Relaxed structures from a DFT study of interstitial Cu at the threading screw (c-type) dislocation in GaN (P63mc)

They can include metastable forms and reference structures, such as a clean host or a free molecule. Learned potentials proposed many of the starting structures, and made any amorphous part.

The defect in the dipole's cell (CuGa336N336, charge +3, net moment 2 μB), relaxed in r2SCAN:
673
Lattice="17.5781 -19.2567 2.5678 20.6375 19.2567 -2.5087 0 0 10.3674" pbc="T T T"
N 16.966 10.535 -1.354
N 15.377 13.303 -1.413
N 20.141 10.549 -1.252
N 23.315 10.561 -1.304
N 24.896 13.329 -1.29
N 18.549 13.309 -1.201
N 21.724 13.321 -1.165
N 20.122 16.08 -0.952
N 23.296 16.091 -0.988
Ga 13.752 8.696 -0.931
Ga 26.516 8.736 -0.875
Ga 15.345 11.447 -0.819
Ga 15.348 5.951 -0.67
Ga 24.914 5.991 -0.669
Ga 16.942 8.701 -0.697
Ga 23.326 8.728 -0.666
Ga 24.922 11.477 -0.729
Ga 20.135 8.714 -0.606
Ga 18.538 11.452 -0.63
Ga 21.731 11.467 -0.601
Ga 16.938 14.196 -0.588
Ga 18.54 5.964 -0.52
Ga 21.728 5.978 -0.517
Ga 20.131 14.205 -0.466
Ga 23.321 14.218 -0.509
Ga 23.312 3.244 -0.352
Ga 16.953 3.216 -0.339
Ga 20.137 3.226 -0.29
N 4.256 3.233 -0.239
Ga 18.53 16.946 -0.247
Ga 21.71 16.959 -0.222
Ga 12.211 0.478 -0.004
Ga 15.384 0.471 -0.024
Ga 18.558 0.471 -0.01
Ga 21.718 0.481 -0.004
N 7.5 3.222 0.071
N 32.815 3.251 0.099
Ga 2.639 2.285 0.243
N 9.305 0.323 0.278
Ga 23.357 -2.274 0.362
Ga 5.831 2.281 0.367
Ga 34.469 2.258 0.434
Ga 13.828 -2.281 0.467
N 9.052 5.946 0.502
N 31.232 5.977 0.535
Ga 26.524 -2.269 0.589
N 10.619 8.699 0.684
Ga 24.959 -5.039 0.764
N 8.955 -3.148 0.776
Cu 30.418 0.272 0.758
N 10.732 3.213 0.815
N 29.53 3.264 0.756
N 29.656 8.741 0.76
N 7.43 -5.923 0.925
Ga 12.246 -5.029 0.902
Ga 10.65 -2.268 0.905
Ga 9.05 2.394 0.877
Ga 7.395 5.033 0.878
Ga 32.91 5.098 0.914
Ga 31.272 2.595 0.985
N 12.221 5.943 0.964
N 28.038 5.997 0.96
N 13.792 8.696 1.024
N 31.351 -3.15 1.12
Ga 8.985 7.778 1.143
N 26.477 8.746 1.079
N 15.387 11.443 1.134
Ga 10.651 -7.766 1.151
Ga 28.126 -5.047 1.161
N 24.896 11.503 1.226
N 5.816 -3.164 1.32
N 15.373 5.922 1.286
N 24.891 5.967 1.286
N 16.964 8.688 1.257
N 20.137 8.705 1.347
N 23.31 8.726 1.287
N 18.554 11.46 1.322
Ga 29.736 -7.803 1.426
Ga 9.064 -4.989 1.364
N 13.798 3.143 1.426
N 26.455 3.203 1.352
Ga 10.583 5.035 1.388
Ga 29.677 5.116 1.387
N 18.55 5.934 1.434
N 21.725 5.95 1.436
N 21.724 11.481 1.351
N 16.976 14.216 1.363
N 23.307 14.254 1.445
Ga 7.476 -7.767 1.507
N 34.522 -3.174 1.503
Ga 29.653 -2.311 1.502
Ga 12.164 7.787 1.525
N 20.137 14.236 1.486
N 16.967 3.167 1.617
N 23.313 3.19 1.604
Ga 28.102 7.84 1.571
Ga 13.756 10.532 1.629
Ga 31.322 -5.049 1.651
N 7.177 -0.379 1.689
N 27.998 0.394 1.691
N 20.144 3.181 1.666
Ga 26.517 10.581 1.725
N 18.548 16.994 1.706
N 21.713 17.002 1.731
Ga 5.874 -5.034 1.789
N 4.175 -0.395 1.814
N 32.977 -0.364 1.849
Ga 26.505 5.084 1.836
Ga 15.349 7.783 1.826
Ga 15.366 13.252 1.819
Ga 7.4 -2.274 1.894
N 1.042 -0.413 1.859
N 36.114 -0.415 1.921
N 15.4 0.401 1.933
N 18.572 0.42 1.946
N 24.903 0.424 1.928
Ga 28.055 2.341 1.879
Ga 13.756 5.035 1.859
Ga 24.921 7.824 1.855
Ga 16.95 10.525 1.877
Ga 23.33 10.564 1.926
Ga 24.925 13.322 1.939
N 12.24 0.319 1.96
N 21.743 0.427 1.953
Ga 12.224 2.253 2.045
Ga 18.543 7.791 1.986
Ga 21.734 7.807 1.996
Ga 20.14 10.543 1.979
Ga 18.547 13.276 2.027
Ga 32.915 -2.299 2.135
N 29.233 -0.263 2.054
Ga 16.95 5.044 2.085
Ga 23.323 5.067 2.082
Ga 21.733 13.299 2.065
Ga 4.248 -2.285 2.196
N 20.195 -2.327 2.245
N 2.629 2.348 2.199
Ga 20.139 5.053 2.152
Ga 23.32 16.054 2.24
N 15.392 -16.031 2.343
N 18.614 -16.024 2.266
N 17.005 -2.333 2.265
N 23.391 -2.328 2.32
Ga 8.782 0.361 2.309
Ga 15.38 2.294 2.306
Ga 24.899 2.322 2.274
N 5.816 2.37 2.316
Ga 20.132 16.035 2.277
N 13.825 -2.348 2.42
Ga 18.555 2.301 2.383
Ga 21.731 2.31 2.382
N 34.458 2.356 2.398
N 17.007 -13.288 2.522
N 20.217 -13.288 2.518
N 18.607 -5.07 2.474
N 21.803 -5.069 2.518
N 18.611 -10.549 2.61
N 17.011 -7.806 2.629
N 20.211 -7.81 2.61
N 15.411 -5.073 2.576
N 26.607 -2.345 2.566
Ga 2.614 0.459 2.599
Ga 5.712 0.469 2.603
N 13.814 -13.265 2.691
N 23.429 -13.297 2.694
N 21.817 -10.552 2.681
N 15.412 -10.538 2.698
N 23.409 -7.81 2.743
N 24.997 -5.064 2.719
Ga 13.85 -0.451 2.742
Ga 16.995 -0.452 2.687
Ga 20.157 -0.448 2.687
Ga 23.314 -0.441 2.707
Ga 26.439 -0.449 2.72
Ga 34.582 0.445 2.708
Ga 37.693 0.452 2.679
Ga 17.027 -16.976 2.82
N 13.81 -7.804 2.801
Ga 31.688 0.703 2.812
N 8.983 2.227 2.848
N 7.435 5.037 2.831
N 25.015 -10.559 2.909
N 12.204 -10.527 2.935
N 12.22 -5.071 2.855
N 10.663 -2.36 2.875
N 31.298 2.562 2.89
N 32.882 5.143 2.866
N 26.598 -7.808 3.02
Ga 18.603 -3.202 2.965
Ga 21.78 -3.2 2.996
Ga 4.209 3.21 2.987
Ga 18.616 -14.22 3.074
N 10.608 -7.761 3.107
N 28.19 -5.065 3.119
Ga 15.436 -3.205 3.055
Ga 10.807 -0.497 3.08
N 9.032 7.759 3.101
Ga 15.435 -14.219 3.159
Ga 21.797 -14.223 3.154
Ga 20.204 -11.467 3.243
Ga 17.023 -5.955 3.197
Ga 20.199 -5.956 3.171
Ga 24.963 -3.191 3.162
Ga 17.023 -11.464 3.25
Ga 15.434 -8.703 3.348
Ga 18.613 -8.711 3.256
Ga 21.792 -8.714 3.316
Ga 23.375 -5.956 3.295
N 9.01 -4.974 3.325
Ga 12.293 -3.222 3.345
Ga 7.379 3.164 3.29
N 29.641 5.077 3.336
Ga 23.384 -11.473 3.4
Ga 13.845 -11.436 3.415
N 29.782 -7.802 3.382
Ga 13.848 -5.96 3.381
Ga 32.991 3.312 3.358
N 10.631 4.97 3.351
Ga 24.968 -8.721 3.526
N 7.433 -7.745 3.464
N 29.892 -2.449 3.451
N 12.206 7.752 3.482
N 28.068 7.814 3.526
Ga 12.241 -8.687 3.584
Ga 26.542 -5.967 3.584
N 31.404 -5.078 3.601
N 13.792 10.524 3.584
Ga 10.655 -11.435 3.718
Ga 10.652 -5.924 3.73
N 5.844 -4.974 3.747
Ga 28.148 -3.245 3.678
Ga 8.982 5.924 3.728
N 26.486 10.572 3.679
N 28.016 2.282 3.823
N 13.8 4.988 3.816
N 26.475 5.047 3.792
Ga 31.305 5.988 3.76
N 15.38 7.762 3.781
N 24.899 7.804 3.81
N 16.969 10.531 3.83
N 15.382 13.293 3.771
Ga 9.063 -8.678 3.916
Ga 28.147 -8.721 3.853
N 7.425 -2.157 3.855
N 18.556 7.776 3.938
N 21.729 7.791 3.949
Ga 10.573 8.692 3.912
N 20.143 10.546 3.931
N 23.315 10.562 3.88
N 24.895 13.331 3.894
Ga 29.743 -5.979 4.008
Ga 9.065 -3.157 3.989
Ga 29.781 -0.655 3.991
N 12.253 2.188 3.993
Ga 10.606 3.165 4.038
Ga 29.666 3.27 3.964
N 16.97 5.01 4.039
N 23.312 5.036 4.035
Ga 29.702 8.74 3.988
N 18.554 13.303 3.98
N 21.724 13.321 4.019
N 32.99 -2.283 4.075
N 20.143 5.024 4.105
Ga 7.475 -5.922 4.152
N 4.252 -2.232 4.151
N 24.89 2.281 4.227
Ga 12.163 5.938 4.193
Ga 28.101 6.004 4.197
N 20.121 16.08 4.232
N 23.293 16.093 4.196
N 15.386 2.248 4.259
N 18.561 2.263 4.337
N 21.733 2.272 4.336
Ga 13.753 8.694 4.253
Ga 26.514 8.743 4.31
Ga 31.387 -3.31 4.36
Ga 15.348 11.441 4.366
Ga 5.889 -3.176 4.548
N 5.84 0.536 4.533
Ga 15.351 5.951 4.514
Ga 24.915 5.994 4.517
Ga 16.944 8.699 4.487
Ga 23.326 8.729 4.518
Ga 24.921 11.48 4.455
N 16.969 -0.489 4.641
N 20.155 -0.484 4.641
N 31.298 0.346 4.637
N 2.645 0.5 4.552
N 37.675 0.492 4.633
Ga 26.497 3.271 4.584
Ga 20.136 8.713 4.578
Ga 18.54 11.448 4.553
Ga 21.731 11.466 4.582
Ga 16.944 14.186 4.592
Ga 34.536 -3.252 4.725
N 13.759 -0.498 4.697
N 23.32 -0.483 4.661
N 26.443 -0.472 4.676
N 34.493 0.483 4.657
Ga 13.76 3.209 4.655
Ga 18.543 5.962 4.664
Ga 21.73 5.977 4.667
Ga 20.131 14.204 4.717
Ga 23.32 14.219 4.675
N 17.019 -16.916 4.777
Ga 16.957 3.215 4.846
Ga 23.319 3.244 4.834
N 18.592 -3.225 4.919
Ga 7.476 -0.405 4.932
Ga 27.98 0.593 4.882
N 4.251 3.237 4.944
Ga 20.142 3.224 4.895
Ga 18.527 16.943 4.938
N 18.612 -14.175 5.027
N 15.382 -3.225 5.01
N 21.796 -3.227 4.953
N 10.425 -0.351 5.037
Ga 21.708 16.96 4.961
N 15.417 -14.171 5.114
N 21.809 -14.173 5.107
N 20.206 -5.966 5.125
N 25.008 -3.224 5.123
Ga 32.924 -0.56 5.082
Ga 1.062 -0.467 5.091
Ga 4.25 -0.454 5.054
N 17.011 -11.437 5.204
N 20.211 -11.441 5.196
N 18.608 -8.702 5.208
N 17.001 -5.96 5.15
Ga 36.1 -0.486 5.156
Ga 12.195 0.485 5.203
Ga 15.381 0.472 5.165
Ga 18.562 0.471 5.175
Ga 21.731 0.481 5.182
Ga 24.874 0.512 5.151
N 15.407 -8.689 5.301
N 21.812 -8.711 5.269
N 13.79 -5.952 5.336
N 23.411 -5.971 5.251
N 12.153 -3.195 5.306
N 7.492 3.224 5.254
N 32.869 3.263 5.297
N 23.414 -11.462 5.354
N 13.817 -11.411 5.367
N 9.239 0.418 5.402
Ga 2.637 2.286 5.428
Ga 18.619 -16.047 5.494
N 12.199 -8.687 5.539
N 25.011 -8.728 5.481
N 26.608 -5.972 5.541
Ga 17.001 -2.282 5.494
Ga 20.185 -2.281 5.473
Ga 23.367 -2.274 5.546
Ga 15.454 -16.046 5.564
N 28.239 -3.196 5.629
Ga 5.822 2.286 5.555
Ga 34.498 2.256 5.629
Ga 20.204 -13.295 5.748
N 10.613 -11.44 5.673
N 10.586 -5.927 5.687
Ga 18.607 -5.033 5.704
Ga 21.788 -5.036 5.748
Ga 13.819 -2.278 5.651
N 9.053 5.942 5.686
N 31.248 5.977 5.718
Ga 17.032 -13.291 5.752
Ga 18.616 -10.539 5.841
N 28.196 -8.734 5.81
Ga 20.204 -7.789 5.84
Ga 15.424 -5.031 5.807
Ga 26.55 -2.278 5.778
Ga 23.384 -13.312 5.92
Ga 13.877 -13.249 5.926
Ga 15.442 -10.522 5.93
Ga 21.796 -10.549 5.911
N 9.019 -8.688 5.871
Ga 17.023 -7.781 5.86
Ga 24.965 -5.037 5.947
N 29.592 3.249 5.907
N 10.619 8.693 5.867
N 29.66 8.736 5.944
Ga 13.836 -7.778 6.031
Ga 23.384 -7.796 5.973
N 29.792 -5.963 5.965
N 8.94 -3.142 5.963
Ga 31.3 2.45 6.003
N 10.735 3.21 6.011
Ga 24.977 -10.563 6.137
N 7.427 -5.92 6.107
Ga 12.24 -5.02 6.086
Ga 10.629 -2.261 6.119
Ga 9.042 2.394 6.071
Ga 7.392 5.033 6.061
Ga 32.912 5.083 6.116
N 12.223 5.94 6.148
Ga 12.249 -10.52 6.163
Ga 26.559 -7.804 6.247
N 28.066 5.977 6.152
N 13.794 8.69 6.208
Ga 10.651 -7.76 6.335
Ga 28.137 -5.045 6.343
N 31.389 -3.183 6.29
Ga 8.984 7.774 6.327
N 26.485 8.735 6.265
N 15.391 11.432 6.318
N 16.966 8.682 6.441
N 24.899 11.497 6.41
Ga 9.059 -4.987 6.549
N 5.812 -3.163 6.506
N 26.515 3.163 6.539
N 15.374 5.917 6.47
N 24.908 5.951 6.47
N 20.142 8.699 6.531
N 23.316 8.717 6.471
N 18.559 11.45 6.505
N 21.728 11.476 6.535
N 16.99 14.191 6.544
Ga 29.738 -7.806 6.61
N 13.798 3.135 6.615
Ga 10.585 5.033 6.578
Ga 29.711 5.076 6.566
N 18.554 5.93 6.618
N 21.733 5.943 6.621
N 23.31 14.252 6.629
Ga 7.474 -7.763 6.691
N 34.535 -3.19 6.679
Ga 29.716 -2.301 6.654
Ga 12.165 7.784 6.71
N 20.142 14.231 6.67
Ga 31.329 -5.059 6.843
N 28.272 0.363 6.815
N 16.971 3.164 6.802
N 20.154 3.177 6.85
N 23.337 3.179 6.789
Ga 28.112 7.825 6.755
Ga 13.758 10.525 6.812
N 7.164 -0.376 6.867
Ga 26.52 10.572 6.908
N 18.555 16.985 6.893
N 21.719 17.001 6.915
Ga 5.872 -5.032 6.972
N 1.029 -0.412 7.044
N 4.168 -0.392 7.003
N 32.915 -0.413 7.022
Ga 13.755 5.029 7.043
Ga 26.528 5.061 7.018
Ga 15.35 7.779 7.01
Ga 24.929 7.813 7.039
Ga 15.372 13.241 7.001
Ga 7.392 -2.26 7.083
N 36.079 -0.418 7.11
N 29.542 -0.324 7.145
N 15.403 0.395 7.119
N 18.58 0.418 7.129
N 21.765 0.423 7.137
N 24.962 0.408 7.107
Ga 28.146 2.305 7.062
Ga 16.953 10.519 7.061
Ga 23.333 10.557 7.11
Ga 24.927 13.316 7.122
N 12.231 0.29 7.15
Ga 12.229 2.228 7.237
Ga 18.546 7.787 7.17
Ga 21.738 7.801 7.18
Ga 20.145 10.537 7.163
Ga 18.557 13.263 7.212
Ga 21.737 13.295 7.248
Ga 32.926 -2.339 7.313
Ga 16.951 5.04 7.269
Ga 20.144 5.049 7.336
Ga 23.334 5.059 7.266
N 18.616 -16.023 7.448
Ga 4.246 -2.283 7.379
N 17.009 -2.335 7.448
N 20.2 -2.328 7.428
N 2.622 2.349 7.383
Ga 23.325 16.051 7.423
N 15.406 -16.026 7.522
N 23.399 -2.331 7.503
Ga 8.8 0.347 7.5
Ga 15.383 2.289 7.49
Ga 24.931 2.31 7.458
N 5.807 2.372 7.504
Ga 20.14 16.03 7.46
N 13.829 -2.36 7.602
Ga 18.561 2.299 7.567
Ga 21.744 2.307 7.567
N 34.448 2.334 7.585
N 17.01 -13.286 7.706
N 20.216 -13.287 7.701
N 18.609 -5.07 7.657
N 21.803 -5.069 7.702
N 26.624 -2.372 7.746
N 18.612 -10.548 7.794
N 17.013 -7.808 7.813
N 20.211 -7.81 7.793
N 15.415 -5.077 7.76
Ga 2.606 0.46 7.783
Ga 5.717 0.469 7.786
Ga 31.374 0.468 7.752
N 13.816 -13.266 7.881
N 23.427 -13.298 7.876
N 21.816 -10.553 7.864
N 15.414 -10.54 7.883
N 23.408 -7.812 7.926
N 24.996 -5.069 7.902
Ga 13.842 -0.462 7.921
Ga 16.998 -0.453 7.869
Ga 26.508 -0.471 7.895
Ga 20.168 -0.449 7.87
Ga 23.341 -0.445 7.892
Ga 34.507 0.429 7.877
Ga 37.671 0.45 7.859
N 31.249 2.366 7.948
Ga 17.031 -16.975 8.006
N 13.814 -7.81 7.983
N 12.23 -5.089 8.037
N 8.965 2.262 8.035
N 7.424 5.053 8.015
N 25.013 -10.565 8.092
N 12.208 -10.529 8.119
Ga 18.607 -3.202 8.148
N 10.679 -2.422 8.074
N 32.856 5.069 8.064
N 26.591 -7.827 8.201
Ga 15.441 -3.209 8.238
Ga 21.783 -3.2 8.18
Ga 4.203 3.211 8.171
Ga 15.438 -14.219 8.344
Ga 18.616 -14.22 8.258
Ga 21.795 -14.222 8.338
N 10.611 -7.768 8.291
N 28.172 -5.122 8.297
Ga 24.964 -3.194 8.348
Ga 10.716 -0.54 8.274
N 9.031 7.762 8.284
Ga 17.025 -11.464 8.435
Ga 20.204 -11.467 8.427
Ga 18.613 -8.711 8.44
Ga 17.025 -5.957 8.381
Ga 20.199 -5.956 8.355
Ga 15.436 -8.707 8.533
Ga 21.791 -8.715 8.499
Ga 23.372 -5.958 8.478
N 9.009 -4.994 8.508
Ga 12.306 -3.243 8.536
Ga 7.375 3.179 8.464
Ga 32.893 3.192 8.494
N 10.628 4.973 8.537
N 29.645 5.016 8.526
Ga 23.381 -11.475 8.584
Ga 13.845 -11.441 8.601
N 7.433 -7.753 8.648
N 29.783 -7.815 8.566
Ga 13.854 -5.969 8.564
N 29.856 -2.602 8.579
Ga 24.963 -8.73 8.71
N 12.205 7.752 8.667
N 28.072 7.798 8.709
Ga 12.244 -8.691 8.768
Ga 26.528 -5.992 8.769
N 31.411 -5.101 8.793
N 13.79 10.527 8.768
Ga 10.659 -11.441 8.901
Ga 10.657 -5.932 8.912
N 5.844 -4.982 8.93
Ga 28.126 -3.314 8.853
Ga 8.978 5.926 8.91
Ga 31.297 5.958 8.941
N 26.489 10.567 8.863
Ga 28.146 -8.727 9.036
N 7.43 -2.18 9.041
N 27.986 2.244 9.018
N 13.797 4.987 9
N 26.469 5.037 8.972
N 15.378 7.763 8.965
N 24.899 7.801 8.992
Ga 9.064 -8.684 9.1
Ga 29.611 -0.826 9.088
N 18.554 7.778 9.122
N 21.728 7.792 9.132
Ga 10.572 8.693 9.095
Ga 29.744 -5.992 9.191
Ga 9.077 -3.177 9.162
N 12.239 2.18 9.182
Ga 10.567 3.149 9.183
Ga 29.66 3.197 9.15
N 16.968 5.011 9.223
N 23.308 5.036 9.218
Ga 29.702 8.73 9.171
Ga 7.476 -5.931 9.336
N 33.019 -2.354 9.254
N 4.257 -2.235 9.334
N 20.141 5.025 9.289
N 15.382 2.248 9.443
N 24.875 2.275 9.408
Ga 12.159 5.936 9.376
Ga 28.101 5.983 9.372
Ga 31.376 -3.319 9.543
N 18.556 2.264 9.521
N 21.725 2.272 9.519
N 31.355 0.018 9.593
Ga 5.891 -3.186 9.729
N 2.656 0.5 9.735
N 5.871 0.523 9.723
N 16.97 -0.49 9.823
N 20.146 -0.486 9.822
N 23.296 -0.487 9.842
N 26.371 -0.5 9.845
N 34.516 0.479 9.831
N 37.687 0.492 9.812
Ga 13.751 3.208 9.834
Ga 26.487 3.259 9.761
Ga 34.557 -3.286 9.912
N 13.773 -0.506 9.879
N 17.008 -16.919 9.962
N 18.59 -3.228 10.103
N 21.79 -3.23 10.136
Ga 7.511 -0.438 10.096
Ga 27.953 0.511 10.05
N 18.607 -14.177 10.212
N 15.387 -3.23 10.194
Ga 32.998 -0.605 10.213
Ga 4.263 -0.457 10.233
N 15.409 -14.185 10.298
N 21.804 -14.172 10.291
N 17 -5.966 10.335
N 20.203 -5.969 10.309
N 24.993 -3.233 10.307
Ga 1.072 -0.466 10.272
Ga 36.118 -0.487 10.33
N 10.496 -0.428 10.262
Ga 24.848 0.508 10.335
N 17.006 -11.443 10.388
N 20.208 -11.442 10.38
N 18.606 -8.705 10.392
N 23.406 -5.974 10.434
N 23.409 -11.457 10.537
N 15.404 -8.701 10.486
N 21.809 -8.712 10.453
N 13.794 -5.963 10.52
N 12.175 -3.215 10.498
N 13.807 -11.439 10.554
Ga 18.609 -16.05 10.677
N 12.199 -8.699 10.724
N 25.008 -8.729 10.666
N 26.6 -5.977 10.728
Ga 17.002 -2.283 10.678
Ga 20.181 -2.281 10.657
Ga 15.432 -16.06 10.752
N 28.206 -3.205 10.817
Ga 17.023 -13.298 10.935
Ga 20.199 -13.296 10.931
N 10.61 -11.463 10.858
N 10.59 -5.934 10.871
Ga 18.605 -5.035 10.888
Ga 21.785 -5.037 10.932
Ga 18.611 -10.543 11.025
N 28.195 -8.733 10.994
Ga 17.02 -7.787 11.044
Ga 20.201 -7.791 11.024
Ga 15.425 -5.036 10.991
Ga 13.852 -13.288 11.104
Ga 23.377 -13.306 11.105
Ga 15.433 -10.537 11.113
Ga 21.792 -10.548 11.095
N 9.02 -8.696 11.055
N 29.784 -5.959 11.149
Ga 13.836 -7.786 11.215
Ga 23.382 -7.798 11.156
Ga 24.975 -10.563 11.321
Ga 12.244 -10.534 11.346
Ga 26.556 -7.805 11.432
